First-principles data

formula & space group & method & dense L/S contrast of the mask [%] & mask ΔBF between two pitches [nm] \\
\hline
MnPd6Zn5 & Cmmm & Meep, on r2SCAN & 95.6 & 8.6 \\
hexagonal LaPtIn & P$\bar{6}$2m & Meep, on r2SCAN & 93.3 & 13.1 \\